1. wurtzite CdSe, (112̄0) biaxial strain, ε = +1.6%: DFT-PBEsol softest optical mode frequency at q = 0 (negative if unstable) 32.98 1/cm, lattice thermal conductivity at room temperature, averaged over x, y and z 8.208 W/m-K, in-plane (⊥ c) lattice thermal conductivity at room temperature 7.885 W/m-K, phonon thermal conductivity along the c-axis at room temperature 8.854 W/m-K, directionally averaged lattice thermal conductivity at room temperature without isotope scattering 8.428 W/m-K [lab value: unstrained CdSe (hexagonal, P63mc): thermal conductivity 0.09 W/(cm K), thermal conductivity 6.9 W/(m K) (single crystal, along c); unstrained CdSe (hexagonal, point group 6mm, P63mc): thermal conductivity 6.2 W/(m K) (single crystal, in the basal plane, 293 K)]
2. In6N5As in P31m: PET-OMat-S (machine-learned potential) softest optical mode frequency at q = 0 (negative if unstable) 69.60 1/cm